First-principles data

amorphous In-Ga oxide (In:Ga = 1:1), O atom (of those within 4 Å) whose 1s level changes most at an O vacancy (charge +2); r2SCAN ΔSCF (remark: not checked against measurements; a learned potential made the glass; some sites aren't minima in HSE06; some sites include a lasting rearrangement of the glass); intersite spread in the chemical shift of the O 1s photoelectron binding energy (1σ, 38 sites) 0.49 eV